When the La 3d5/2 core level of rhombohedral LaAlO3 [R-3c] is calculated with HSE06, the binding energy from the valence band top is 827.34 eV.
We ran HSE06 on the Ta 4f7/2 core level of TaO(PO₄) [Pnma] and found that its binding energy from the valence band top is 23.46 eV.
We ran r²SCAN on the Bi 4f core level of Bi₄Ge₃O₁₂ [I4̄3d] (reference: bismuth, in space group 166) and found that its binding energy from the valence band top is 157.17 eV, its binding energy shift is 0.17 eV, its initial state part of the shift is -1.35 eV and its screening part of the shift is 1.52 eV.
We ran r²SCAN on the Mg 2p core level of MgV₂O₄ [I4₁/a] (reference: magnesium, in space group 194) and found that its binding energy from the valence band top is 49.96 eV, its binding energy shift is 0.46 eV, its initial state part of the shift is -1.45 eV and its screening part of the shift is 1.90 eV.
We ran r²SCAN on the P 2p core level of ordered Ga₀.₇₅Al₀.₂₅P [I4̄2m] (reference: CoP, in space group 62) and found that its binding energy from the valence band top is 127.75 eV, its binding energy shift is -1.75 eV, its initial state part of the shift is -2.31 eV and its screening part of the shift is 0.56 eV.
We ran HSE06 on the Zr 3d5/2 core level of ordered Hf₀.₅Zr₀.₅O₂ [P1̄] and found that its binding energy from the valence band top is 178.09 eV.
When the C 1s core level of monoclinic Ag₂CO₃ is calculated with HSE06, the binding energy from the valence band top is 287.39 eV.
We ran r²SCAN on the Te 3d core level of α-GeTe (reference: NiTe2, in space group 164) and found that its binding energy from the valence band top is 572.79 eV, its binding energy shift is 0.17 eV, its initial state part of the shift is -0.24 eV and its screening part of the shift is 0.40 eV.
When the Ba 3d5/2 core level of Ba₆Ni₅O₁₅ [R32] is calculated with r2SCAN+U, the binding energy from the valence band top is 776.91 eV.
When the S 2p3/2 core level of La₃AlS₆ [Cmc2₁] is calculated with HSE06, the binding energy from the valence band top is 159.64 eV.
We ran HSE06 on the Ag 3d5/2 core level of AgInS₂ [R3̄m] and found that its binding energy from the valence band top is 364.96 eV.
We ran HSE06 on the Ti 2p3/2 core level of ilmenite-type ZnTiO₃ and found that its binding energy from the valence band top is 454.92 eV.
When the Mg 2p core level of β-NaFeO2-type MgSiN₂ (reference: magnesium, in space group 194) is calculated with r²SCAN, the binding energy from the valence band top is 48.16 eV, the binding energy shift is -1.34 eV, the initial state part of the shift is -3.14 eV and the screening part of the shift is 1.81 eV.
When the Ti 2p core level of Gd2TiO5 [Pnma] (reference: titanium, in space group 194) is calculated with r²SCAN, the binding energy from the valence band top is 454.95 eV, the binding energy shift is 1.15 eV, the initial state part of the shift is -0.91 eV and the screening part of the shift is 2.06 eV.
When the Sr 3d5/2 core level of SrV₄O₉ [P4/n] is calculated with r2SCAN+U, the binding energy from the valence band top is 132.67 eV.
We ran HSE06 on the Ta 4f7/2 core level of Ag₃TaS₄ [P4̄3m] and found that its binding energy from the valence band top is 23.47 eV.